{"formula": "BaCN₂(101̄0) surface", "sg": "R3̄c, rhombohedral", "xc": "r²SCAN", "surface energy γ [J/m^2]": 0.24}
{"formula": "Al₂HgS₄(210) surface", "sg": "Fd3̄m, cubic", "xc": "r²SCAN", "surface energy γ [J/m^2]": 0.55}
{"formula": "omeiite (OsAs2)", "sg": "Pnnm", "case": "(010) surface", "xc": "r²SCAN", "surface energy γ [J/m^2]": 1.64}
{"formula": "Cu4TiS4", "sg": "I-42m", "case": "(001) surface", "xc": "r²SCAN", "surface energy γ [J/m^2]": 0.35}
{"formula": "AlPtLi₂(331) surface", "sg": "F4̄3m, cubic", "xc": "r²SCAN", "surface energy γ [J/m^2]": 1.05}
{"formula": "Sc2Al", "sg": "P63/mmc", "case": "(21-30) surface", "xc": "r²SCAN", "surface energy γ [J/m^2]": 1.42}
{"formula": "orthorhombic CaHfO3", "sg": "Pnma", "case": "(001) surface", "xc": "r²SCAN", "surface energy γ [J/m^2]": 1.42}
{"formula": "GaBa₂SbS₅(210) surface", "sg": "Pnma, orthorhombic", "xc": "r2SCAN+rVV10", "surface energy γ [J/m^2]": 0.44}
{"formula": "Al11O15N", "sg": "P1", "case": "(1-10) surface", "xc": "r2SCAN+rVV10", "remark": "may be polar", "surface energy γ [J/m^2]": 1.82}
{"formula": "CsN₂(121) surface", "sg": "Immm, orthorhombic", "xc": "r²SCAN", "surface energy γ [J/m^2]": 0.22}
{"formula": "TcVHf(100) surface", "sg": "Imma, orthorhombic", "xc": "r²SCAN", "surface energy γ [J/m^2]": 2.92}
{"formula": "HfNbO4", "sg": "I41md", "case": "(110) surface", "xc": "r²SCAN", "surface energy γ [J/m^2]": 1.22}
{"formula": "BaCaP4O12", "sg": "P21/c", "case": "(012) surface", "xc": "r2SCAN+rVV10", "surface energy γ [J/m^2]": 0.70}
{"formula": "CaIr3Si2", "sg": "Imma", "case": "(010) surface", "xc": "r²SCAN", "surface energy γ [J/m^2]": 2.04}
{"formula": "PbNi₆Y₁₂(111) surface", "sg": "Im3̄, cubic", "xc": "r²SCAN", "surface energy γ [J/m^2]": 1.14}
{"formula": "hematite (Fe₂O₃)", "case": "(011̄2)-oriented surface", "observed": "Fe2O3 (R-3c): mean surface energy 1.357 J/m²", "xc": "r²SCAN", "surface energy γ [J/m^2]": 1.24}
{"formula": "Nb₅Ba₂O₉(100) surface", "sg": "P4/mmm, tetragonal", "xc": "r²SCAN", "surface energy γ [J/m^2]": 1.33}
{"formula": "Rb3AuSn4", "sg": "Pmmn", "case": "(110) surface", "xc": "r²SCAN", "surface energy γ [J/m^2]": 0.20}
{"formula": "Cu2SiTe3", "sg": "Cc", "case": "(010) surface", "xc": "r2SCAN+rVV10", "surface energy γ [J/m^2]": 0.53}
{"formula": "TaV5C3", "sg": "C2/m", "case": "(010) surface", "xc": "r²SCAN", "surface energy γ [J/m^2]": 2.83}
{"formula": "FeNbB(112̄1) surface", "sg": "P6̄2m, hexagonal", "xc": "r²SCAN", "surface energy γ [J/m^2]": 3.06}
{"formula": "chalcopyrite SnCdSb₂(312) surface", "xc": "r2SCAN+rVV10", "surface energy γ [J/m^2]": 0.61}
{"formula": "TaNiB2", "sg": "Pnma", "case": "(201) surface, no spin", "xc": "r²SCAN", "surface energy γ [J/m^2]": 3.07}
{"formula": "SnMg₂SiN₄(102) surface", "sg": "I4̄2m, tetragonal", "xc": "r²SCAN", "surface energy γ [J/m^2]": 1.91}